Computed values

eta-AuSn4 (Ccce) (+0.8% biaxial strain parallel to (001)) was studied in r2SCAN, where its longest distance from Au to its first shell of neighbours equals 2.907 Å and its strain normal to the (001) plane equals -0.720 %.